First-principles data

Calculations on Pb2S3 (R-3) with LDA (remark: doubtful: the gap is so narrow that the bands may be crossed or inverted) yield a calculated Eg of 0.0 eV. With HSE06, we obtain for CaCu4In2Sn (R-3m) (on the lattice of CaPd4In2Sn) a calculated Eg of 0.0 eV.